Simulation summary

At the r2SCAN+rVV10//rev-vdW-DF2 level, NH₃* → NH₂* + H* on the Si-terminated tetragonal MoSi₂(112) surface (remark: not checked against measurements) shows a ΔE_rxn (species adsorbed separately) of -0.64 eV.
According to rev-vdW-DF2, cyclo[C(CHCH3)CHCHCHCH] adsorbed on Si-terminated CoSi2(111) (remark: this method missed its lab check) has an adsorption energy E_ads (negative = bound) of -1.68 eV and an E_f (vs. CH₄(g), H₂(g)) of 6.60 eV.
According to rev-vdW-DF2 in Quantum ESPRESSO on VASP's geometries, an R-type WSe₂ homobilayer midway between the AbA BcB and AbA CaC registries (with -4% biaxial strain applied, stacking notation starts at the bottom, capitals mark anions) (remark: not checked against measurements; sensitive to the choice of valence shells) has a total energy referenced to the AbA BcB-stacked structure of 11.27 meV per unit cell.
At the PBEsol ΔSCF on r2SCAN+rVV10 geometries level, a surface W atom (bonded to H and 10 W, and to Si of the adsorbate; 0.1 Å above the adsorbate-free surface's top heavy atom; one of 6 alike) beside intact adsorbed trisilylamine on uncovered (110) face of tungsten (at a coverage of 0.88/nm²) (remark: its lab check passed, but had no case like this; partly dissociated, with a bond stretched by over 18%; at best metastable, as a reacted form is lower) shows a W 4f7/2 BE (vs. E_F, one-point calibration to experiment) of 31.11 eV and a W 4f7/2 CLS relative to the substrate component of -0.28 eV.
According to PBE0-D3(BJ)//ωB97X-D3(BJ), gaseous La(CF3)2 (name: bis(trifluoromethyl)lanthanum) (remark: not checked against measurements; the neutral has a lower form) has a vertical IP of 6.12 eV, an adiabatic ionization potential with rearrangement of the cation of 4.50 eV, an EA_vert of 0.86 eV and an adiabatic EA (anion rearranges during geometry optimization) of 3.07 eV.
According to r2SCAN+rVV10, the band of the O-H stretch of OH bonded to Si (2 modes per cell) at the reacting site before the step O-H* + InMe3 → O-InMe2* + CH4 on hydroxylated (101) face of α-cristobalite SiO₂ with 4.9 OH nm⁻² present as single silanols (supercell cross-section 1.6 nm²) (remark: such values missed their lab check in r2SCAN+rVV10) has an intensity-weighted band centre (harmonic) of 3773 cm⁻¹, a Morse estimate of the anharmonic vibrational wave number of 3582 cm⁻¹ and an ω_harm (D in place of H) of 2747 cm⁻¹.
At the PBE0-D3(BJ) on r2SCAN+rVV10 geometries level, the reaction B-N + HF → B-F + H-N of one molecule with one B-N bond in SiBCN (amorphous, 8 at% H, model formula Si₂₈B₂₄N₅₄C₈H₁₀) (typical-bond average, N = 3) (remark: the same calculation in r2SCAN+rVV10 missed its lab check on reaction energies; the glass is a bond-switching model; this glass's gap and easiest reactions may be those of defects; many such bonds gave no path; at some sites the attacked bond doesn't fully break) shows a Δ_rE relative to the infinitely separated molecule and glass, negative if exoergic of -0.68 eV.
At the transition-state theory on rev-vdW-DF2//r2SCAN+rVV10 level, the reaction MoO2Cl2 → MoO2Cl2* (between the inhibitors) at a full inhibitor layer of hexafluoroacetylacetone (enol) (bound by Hhfac → C5HO2F6* + ½ H2; 2.6 per nm²) on clean (110) facet of Mo (surface cell area 1.54 nm², p = 10 Pa) (remark: not checked against measurements; from a constrained structure, not a true saddle; the inhibitors move aside, over an unknown barrier; the top may be a constrained point on the way into the layer; with estimated vibrations) shows an Arrhenius activation energy of the reaction from the adsorbed state at 400 °C of 1.27 eV, a log10 of the rate constant from the adsorbed state in s⁻¹ at 400 °C of 2.6, a base-10 logarithm of the reverse rate coefficient in s⁻¹ at 400 °C of -7.2 and a decadic logarithm of the reaction probability per incident molecule at 400 °C of -12.7.
At the unimolecular rate theory on r2SCAN-D4//PBE0-D3(BJ) level, gaseous ZrCl3 (10 Pa in N₂ diluent (100 Pa)) (remark: the same calculation in ωB97M-V missed its lab check on main-group rates; a ground state's spin is unsure) shows a log k upper limit (base 10, k in s⁻¹) for total one-step unimolecular decomposition at 100 °C of -56.8, a log k upper limit (base 10, k in s⁻¹) for total one-step unimolecular decomposition at 200 °C of -42.0, a log k upper limit (base 10, k in s⁻¹) for total one-step unimolecular decomposition at 300 °C of -32.4 and a log k upper limit (base 10, k in s⁻¹) for total one-step unimolecular decomposition at 400 °C of -25.8.
At the ωB97M-V with measured sublimation enthalpies level, the reaction IrH(PF3)4(g) + 23/2 H2(g) → Ir(s) + 4 PH3(g) + 12 HF(g) (remark: this method missed its lab check) shows a heat of reaction at 298 K (ΔH) of 8.37 eV.
According to r2SCAN meta-GGA, interstitial O in amorphous In-Ga oxide (In:Ga = 2:1) (at a site where it rests at charge 0 as a peroxide ion, with O bonded to In at 2.12 Å, In at 2.19 Å, and O bonded to In at 2.22 Å, In at 2.25 Å, In at 2.35 Å) (remark: a learned potential made the glass; not checked against measurements, and a related check on crystals missed; a single hole may be bound too weakly; one site in one model) has a transition level ε(0/1-) measured down from the CBM of 0.21 eV, a transition level ε(1-/2-) measured down from the CBM of 1.06 eV, a transition level ε(0/1-) measured from the VBM of 1.32 eV and a transition level ε(1-/2-) measured from the VBM of 0.47 eV.
According to PBE0-D3(BJ)//ωB97X-D3(BJ), an intermediate in the gas-phase ligand-exchange reaction MoO₂F₂ + AlH(CH₃)₂ → MoH(O)₂F + Al(CH₃)₂F (singlet, both breaking and forming bonds present) (remark: not checked against measurements) has an enthalpy relative to the separated reactants at 298 K of -138.4 kJ mol⁻¹.
According to CCSD(T)//ωB97X-D3(BJ), the production of SH⁻ plus La(SH)₂ by dissociative attachment of a free electron to vapor-phase La(SH)₃ (remark: not checked against measurements) has an E_th (thermochemical, 0 K) of 1.81 eV.
At the HSE06 on r2SCAN geometries level, As-site-doped GaAs (F-43m) with 6.9×10²⁰ Se atoms per cm³ (3.12% of that sublattice) (periodic charge-neutral doping, pristine r2SCAN lattice constants, SOC not included) (remark: not checked against measurements) shows a number of free electrons donated by each dopant atom of 1 and a calculated host E_g without dopants of 1.304 eV.
At the r2SCAN+rVV10 level, the reaction O-H* + Zr(NMe2)4 → O-Zr(NMe2)3* + HNMe2 (first ligand exchange) on monoclinic ZrO₂(001) ALD starting surface with 7.5 bridging hydroxyls (OH) per nm² (periodic surface cell, 1.07 nm²) (remark: not checked against measurements; crowded by its periodic images) shows a reactant adsorption energy (negative if bound) of -2.35 eV.
According to binary-encounter-Bethe (BEB) theory on Hartree-Fock orbitals with an ωB97M-V threshold, gaseous Mn(OH)2 (name: dihydroxomanganese) (remark: not checked against measurements; Hartree-Fock's electronic state may differ from DFT's) has a peak electron-impact total ionization cross section (TICS) of 6.87 Å² and an electron energy at the ionization cross section maximum of 98 eV.